Computed values

Crystal	Space group	System	Functional	Remark	Calculated band gap [eV]
1T-VS2	P-3m1	-	DFT-r2SCAN	-	0.00
trigonal Hg3SSe2	No. 156	+2% [0001] uniaxial strain, lateral dimensions fixed	CAM-B3LYP	-	2.15
SiHBr3	P63	-	rVV10	-	4.04
triclinic Ba3CaW2O6F8	No. 1	-	r²SCAN0	-	6.38
InScPt2Ga2	P-3m1	at 5 GPa	revTPSS	-	0.00
O1-NiO2	-	sheared by +3.38% between the [11-20] and [1-100] axes	DD-r²SCANH	doubtful: the step to a band edge, which was taken from another method's bands, may not hold here	2.10
BeMnSe2	I-42d	-	TASK	-	3.66
tetragonal Pb3CdSe4	No. 139	-	HSE12s	-	0.46